DFT results

## Σ9(221) Cu GB co-doped with C at interstitial positions 1 and 3 and with O and S replacing Cu at the loose and tight sites, respectively
HSE06 (our DFT code, on a learned potential's structure, coarse mesh) results
GB segregation energy E_seg per defect: -0.63 eV
EGB: -1.28 J m-2

## Cu Σ27(115) GB with vacancies at both the open site and the compressed site
r²SCAN (VASP, on a learned potential's structure, cutoff ev: 450, mesh ang: 32) results
GB segregation energy E_seg per defect: -1.17 eV
EGB: 0.815 J m-2

## a Σ11(332) grain boundary in Mo with S in hole 2
r²SCAN (our DFT code, on a learned potential's structure, grain ang: 16, mesh ang: 45, relaxed ang: 11) results
GB segregation energy E_seg per defect: -2.45 eV

## Σ13(510) CSL boundary in Mo whose spacious atomic site and crowded atomic site are both vacant
r²SCAN (our DFT code, on a learned potential's structure, mesh ang: 45) results
GB segregation energy E_seg per defect: -3.06 eV
EGB: 2.009 J m-2

## a Σ11(113) grain boundary in Ir with S for its roomy atom
r²SCAN (VASP, on a learned potential's structure, mesh ang: 32) results
GB segregation energy E_seg per defect: -1.30 eV
EGB: -1.11 J m-2

## Cu Σ11(113) GB with S substituted at its most open site
r²SCAN (our DFT code, on a learned potential's structure, mesh ang: 32) results
GB segregation energy E_seg per defect: -0.22 eV
EGB: 0.0300 J m-2

## Σ9(221) iridium grain boundary containing an interstitial silicon impurity at position 1
DFT (r2SCAN) results
GB segregation energy E_seg per defect: -0.86 eV
EGB: 0.65 J m-2
excess volume per unit area: 0.710 Å
RA: 0.688 fΩ m²

## Σ3(112) boundary in tungsten containing an interstitial oxygen impurity at site 1
r²SCAN (our DFT code, on a learned potential's structure, mesh ang: 32) results
GB segregation energy E_seg per defect: -1.57 eV

## a Σ5(310) grain boundary in W with Cl in hole 1
DFT (r2SCAN) results
GB segregation energy E_seg per defect: -3.73 eV
EGB: -1.37 J m-2
excess volume per unit area: 1.17 Å
RA: 2.087 fΩ m²

## Cu Σ3(110) twist GB with substitutional C at the open site
PET-MAD (a learned potential) results
GB segregation energy E_seg per defect: -0.28 eV
EGB: 0.6 J m-2
excess volume per unit area: 0.462 Å

## Σ5(310) Mo GB with C_Mo at the compressed site
LDA (VASP, on a learned potential's structure, mesh ang: 32) results
GB segregation energy E_seg per defect: -2.57 eV

## a (21-30) grain boundary in Ru with O in hole 1 and C in hole 2
DFT (r2SCAN) results
GB segregation energy E_seg per defect: -1.60 eV
EGB: 0.2 J m-2
excess volume per unit area: 0.551 Å

## Ru grain boundary on (10-11) with interstitial hole 2 occupied by O
DFT (r2SCAN) results
GB segregation energy E_seg per defect: -1.55 eV
EGB: -1.31 J m-2
excess volume per unit area: 0.640 Å
RA: 0.57 fΩ m²

## a Σ5(210) grain boundary in Cu with O in hole 1 and O in hole 2 and O in hole 3
r²SCAN (VASP, on a learned potential's structure, cutoff ev: 450, mesh ang: 32) results
GB segregation energy E_seg per defect: -0.84 eV

## Σ27(115) CSL boundary in cobalt with an interstitial O atom in void 1
DFT (r2SCAN) results
GB segregation energy E_seg per defect: -1.03 eV
EGB: 0.0400 J m-2
excess volume per unit area: 0.511 Å
RA: 0.901 fΩ m²

## Σ9(114) tungsten grain boundary containing an interstitial boron impurity at position 1
r²SCAN (our DFT code, on a learned potential's structure, grain ang: 18, mesh ang: 45, relaxed ang: 11) results
GB segregation energy E_seg per defect: -4.05 eV
EGB: -0.37 J m-2

## Σ27(115) CSL boundary in rhodium with an interstitial B atom in void 1
DFT (r2SCAN) results
GB segregation energy E_seg per defect: -1.17 eV
EGB: 0.41 J m-2
excess volume per unit area: 0.503 Å

## W Σ5(310) GB with Si_i (site 1) + C_i (site 3)
DFT (r2SCAN) results
GB segregation energy E_seg per defect: -1.71 eV
EGB: -1.05 J m-2
excess volume per unit area: 1.59 Å

## Σ5(310) Mo GB with O_Mo at the compressed site
HSE06 (our DFT code, on a learned potential's structure, mesh ang: 24) results
GB segregation energy E_seg per defect: -2.53 eV

## Rh Σ19(331) GB with F_Rh at the loose site
HSE06 (our DFT code, on a learned potential's structure, coarse mesh) results
GB segregation energy E_seg per defect: -2.70 eV
EGB: -1.33 J m-2

## Cu Σ3(112) GB with interstitial S (site 1) and substitutional O (small-volume site)
r²SCAN (VASP, on a learned potential's structure, cutoff ev: 450, mesh ang: 32) results
GB segregation energy E_seg per defect: -0.7 eV

## Ru grain boundary on (10-13) with interstitial hole 1 occupied by Cl
PET-MAD (a learned potential) results
GB segregation energy E_seg per defect: -0.4 eV
excess volume per unit area: 0.834 Å

## Co Σ11(113) GB with P substituted at its most open site
DFT (r2SCAN) results
GB segregation energy E_seg per defect: -0.24 eV
EGB: 0.19 J m-2
excess volume per unit area: 0.997 Å
RA: 0.976 fΩ m²

## Ru grain boundary on (10-12) with interstitial hole 1 occupied by C
LDA (Quantum ESPRESSO, on a learned potential's structure, mesh ang: 32) results
GB segregation energy E_seg per defect: -0.18 eV
EGB: 0.93 J m-2

## a Σ5(210) grain boundary in Ir with Cl for its roomy atom
HSE06 (our DFT code, on a learned potential's structure, coarse mesh) results
GB segregation energy E_seg per defect: -2.41 eV

## Σ = 5 (310) boundary in cobalt containing boron in interstitial void 1
DFT (r2SCAN) results
GB segregation energy E_seg per defect: -2.23 eV
EGB: -0.47 J m-2
excess volume per unit area: 0.266 Å

## H-doped Ir Σ11(113) GB (interstitial site 1)
r²SCAN (our DFT code, on a learned potential's structure, mesh ang: 24, spin orbit: True) results
GB segregation energy E_seg per defect: -0.37 eV
EGB: 0.0900 J m-2

## Σ11(113) Ir GB in a 2-fold simulation cell with solute N inserted into interstitial void 1
DFT (r2SCAN) results
GB segregation energy E_seg per defect: 0.48 eV
EGB: 0.91 J m-2
excess volume per unit area: 0.341 Å
RA: 0.352 fΩ m²

## Σ19(331) Rh grain boundary with S at interstitial site 1 and N at the loose substitutional site
r²SCAN (our DFT code, on a learned potential's structure, coarse mesh) results
GB segregation energy E_seg per defect: -0.99 eV

## Ir Σ11(113) GB with P substituted at its most open site
r²SCAN (VASP, on a learned potential's structure, grain ang: 15, mesh ang: 32, relaxed ang: 10) results
GB segregation energy E_seg per defect: -1.70 eV
EGB: -1.62 J m-2

## Σ11(113) Co GB in a 2-fold simulation cell with solute N inserted into interstitial void 1
r²SCAN+rVV10 (our DFT code, mesh ang: 32) results
GB segregation energy E_seg per defect: -0.66 eV
EGB: 0.0600 J m-2

## a Σ11(113) grain boundary in Rh with P in hole 1
HSE06 (our DFT code, on a learned potential's structure, mesh ang: 24) results
GB segregation energy E_seg per defect: -0.85 eV
EGB: -0.56 J m-2